Simulation summary

Ga3BP4 (P-43m, #215) by DFT-PBEsol -> hole mass (harmonic mean over directions) 0.325 m_e, shear modulus (Hill average) 64.74 GPa, Young's modulus (Hill average) 159.6 GPa, highest zone-centre vibration of the computed cell 588.5 cm⁻¹, energy of mixing from GaP and BP in the F-43m structure 131.6 meV/atom, Poisson's ratio (Hill average) 0.233
ordered Mg0.75Cd0.25, slab cut parallel to the (111) plane, approximately 8 Å thick, with Bi on the outermost Cd sites by revPBE -> work function 3.51 eV
(110) Heusler MnFe2Si surface, thickness t = 7.7 Å by DFT (LDA) -> density of states within about 0.2 eV of the Fermi level 0.971 states/eV per atom, spin polarisation near the Fermi level 38.98 %, largest spin moment on one atom 2.215 μB
(100) Co2Cu surface (I4/mmm, #139), thickness t = 6.4 Å by DFT-r2SCAN -> density of states within about 0.2 eV of the Fermi level 0.730 states/eV per atom, spin polarisation near the Fermi level -61.08 %, largest spin moment on one atom 2.072 μB
GeSiO4 (P-421m), (100) surface, 8.6 Å film by HSE06@PBE -> calculated band gap 4.87 eV
TaWN2 (P-6m2, #187) by PET-MAD-S 1.6 (machine-learned potential) -> volume 10.5 Å³ per atom
(11-20) SrBi2O6 surface (P-31m, #162), thickness t = 11.1 Å by DFT-HSE06 -> electron affinity 5.78 eV
FeCo2Ni2, (100) film, about 11 Å thick (on the ordered crystal's own axes), with Pt for the outermost Co by DFT-PBE -> magnetic moment 1.28 μB per atom
(11-20) InAlPAs surface (R3m, #160), thickness t = 8.2 Å by DFT-r2SCAN (remark: doubtful: it includes the strain energy of another functional's geometry) -> surface energy 0.71 J/m²
ScRu3C (Pm-3m), Hf substituting for Sc, 25% Hf by DFT-PBE -> density of states within about 0.4 eV of the Fermi level 0.565 states/eV per atom
(100) ordered Si1.5Ge0.5C surface (I-4m2, #119), thickness t = 9.8 Å by DFT-PBE -> density of states within about 0.2 eV of the Fermi level 0.125 states/eV per atom
ordered AlTe0.5Se0.5 (R3m, #160), 2D sheet, 4L by HSE06@PBE (remark: doubtful) -> ionization energy 5.61 eV
ZrTi3S5O3 (Amm2) by MACE-MPA-0+D3(BJ) (machine-learned potential) -> highest zone-centre vibration of the computed cell 639.5 cm⁻¹
calcium fluoride (CaF2), slab cut parallel to the (010) plane, approximately 8 Å thick, with Cl on the outermost F sites by PBE0@PBE -> ionization energy 8.22 eV
(100) AuIn4 surface (C2/m, #12), thickness t = 6.0 Å by AM05 (remark: doubtful: it includes the strain energy of another functional's geometry) -> surface energy 0.53 J/m²
Fe2Ni3 (C2/m, #12) by PET-OMat-S (machine-learned potential) -> volume 11.1 Å³ per atom
Sb8Se6Te3S3, sheet by DFT-HSE06 (remark: doubtful: it includes the strain energy of another functional's geometry) -> energy of mixing from Sb4Se3Te3 and Sb4Se3S3 as such sheets 2.797 meV/atom
(11-20) AlB2P2As surface (P3m1, #156), thickness t = 8.3 Å by DFT-r2SCAN -> ionization energy 4.87 eV
IrPd2NiSi2 (P3m1, #156) by DFT-PBEsol -> density of states within about 0.2 eV of the Fermi level 0.387 states/eV per atom
ordered W0.5Mo0.5Te2 (Pm, #6), substitutional Bi impurity at the Te site (site 4 of 8), substitution level 1/16 by PBE+D3(BJ) -> substitution energy 0.94 eV
CsRbLiInCl6 (F-43m, #216), substitutional Ti impurity at the In site, substitution level 1/4 by DFT-PBEsol -> lattice constant a 10.11 Å, mean distance from the doped site to its 6 nearest neighbours 2.416 Å, change in volume per atom -1.340 %
Ti2NbN3 (I4/mmm, #139), substitutional Mo impurity at the Nb site, substitution level 1/5 by DFT-PBEsol -> density of states within about 0.4 eV of the Fermi level 0.426 states/eV per atom
(010) Sn2Sb2Se5 surface (Cm, #8), thickness t = 11.8 Å by DFT (LDA) (remark: doubtful: it includes the strain energy of another functional's geometry) -> surface energy 0.26 J/m²
platinum digermanide (PtGe2), slab cut parallel to the (010) plane, approximately 12 Å thick, with Pb on the outermost Ge sites by DFT-PBEsol -> mean distance to the nearest neighbour 2.525 Å, height between the outermost atoms 11.97 Å, distance from a replaced site to the nearest atom of the rest of the film 2.836 Å